formula, case, theory, remark, "HOMO offset relative to the polar Pca2_1 film, with levels aligned at the anions [eV]", conduction band minimum relative to that of the polar Pca21 film (aligned at the anions) [eV]
"Ba:HfO2 in the non-polar Pbcn phase, with Ba on 3.12% of cation sites and compensating V_O on 1.56% of O sites", "clamped to the polar phase's (001) plane at -2% biaxial strain, in its own lowest orientation, one quasi-random Hf31BaO63 cell", HSE06 on r2SCAN+rVV10 geometries, not checked against measurements, -0.33, -0.38